Calculated properties

Task: estimate the PBE0@PBE result for rhombohedral GaAlN2 in #160.
Answer: computed energy band gap 4.9 eV

Q: What does HSE06 give for monoclinic SnSiGeAs4 in #3 (ε_biax = -1.5% in the (001) plane)?
A: The computed energy band gap is 0.3 eV.

Task: estimate the GLLB-SC result for CuPt-ordered InGaP2 in #160 (ε_biax = -1% in the (0001) plane).
Answer: computed energy band gap 1.3 eV
Experiment gives unstrained InGaP2 (R3m) a band gap of 1.8 eV (spontaneously ordered sample, approximate value).

Q: What does HSE06 give for trigonal Hg3S2Te in #156 (in the Cd3S2Te lattice)?
A: The computed energy band gap is 0.0 eV.

Q: What does r²SCAN0 give for trigonal MgAl2SiO6 in #164 (ε_biax = -1.5% in the (0001) plane)?
A: The computed energy band gap is 4.9 eV.

Q: What does MS2 give for VNbC2 in P-6m2?
A: The computed energy band gap is 0.0 eV.

Task: estimate the RPBE result for wurtzite AlN (strained +3.6% in shear between [0001] and [1-100]).
Answer: computed energy band gap 4.0 eV
Measurements on unstrained AlN (wurtzite, P63mc) find a band gap of 6.2 eV (300 K, direct).

Task: estimate the PBE0@PBE result for triclinic H2SeO3 in #1 (at p = 4 GPa).
Answer: computed energy band gap 6.5 eV

Q: What does rev-vdW-DF2 give for orthorhombic Pb4S2SeTe in #25?
A: The computed energy band gap is 0.2 eV.

Task: estimate the PBEsol+SOC result for Cd2SSe in P4/mmm (+0.8% uniaxial strain along [001]).
Answer: computed energy band gap 0.0 eV

Task: estimate the r2SCAN result for rhombohedral RbBiO2 in #166.
Answer: computed energy band gap 1.1 eV

Task: estimate the vdW-DF-cx result for Hf3TiN4 in R-3m.
Answer: computed energy band gap 0.0 eV

Task: estimate the PBEsol result for cubic Hf2SiN4 in #227 (ε_biax = +2% in the (111) plane).
Answer: computed energy band gap 0.0 eV

Q: What does PBEsol give for BaSrTi2O6 in I4mm (+1.5% uniaxial strain along [100])?
A: The computed energy band gap is 1.8 eV.
In the lab, Ba0.5Sr0.5TiO3 (alloy, Pm-3m) shows an optical gap of 3.05 eV (film, spin-coated at 5500 rpm on Si(100), annealed 850 C, reflectance Tauc plot).

Task: estimate the PBEsol+D3(BJ) result for wurtzite GeC in #186 (initial structure: wurtzite).
Answer: computed energy band gap 2.3 eV

Task: estimate the rev-vdW-DF2 result for WNbSe3Te in P3m1 (+3% biaxial strain in the (0001) plane).
Answer: computed energy band gap 0.0 eV